Calculated properties

formula; space group; case; functional; remark; result
HfO2:La,Mo (6.25 and 3.12 cat%, respectively) in the monoclinic P21/c phase; -; no applied stress, one SQS realization with cell contents Hf29La2MoO64; DFT (r2SCAN); not checked against measurements; "smallest of the three pseudocubic lattice parameters 5.154 Å; intermediate edge length of the pseudocubic cell 5.208 Å; largest pseudocubic lattice parameter 5.342 Å"
α-quartz SiO2; P3_221; complex of a C-for-Si substitution and an As-for-Si substitution (C_{Si}–As_{Si}), charge +1, atom: C with 3 O at 1.28 to 1.29 Å, part of the defect; DFT (r2SCAN); -; C Bader charge q (ground state) 2.42 e
NO adsorbed on Ru(0001) precovered with 1 ML H in fcc hollows; -; molecularly adsorbed at 0.99 per nm²; r²SCAN+rVV10; a bond of the surface opens; "surface distortion energy 1.27 eV; adsorbate distortion energy 0.15 eV; ΔE_int of the deformed adsorbate and slab -2.76 eV; nonlocal dispersion contribution to the adsorption energy -0.18 eV; adsorption ΔZPE 0.07 eV; highest adsorbate harmonic frequency 1522 cm⁻¹"
the reaction Pt(CH3)3(Cp)* + H* → Pt(CH3)3* + CpH* on Si-terminated PtSi(011) (axes b < a < c); -; -; RPBE//rev-vdW-DF2; "the path may rise further; a much lower path may exist; only an estimate, as no saddle converged"; reaction barrier referenced to the separately adsorbed reactants 1.37 eV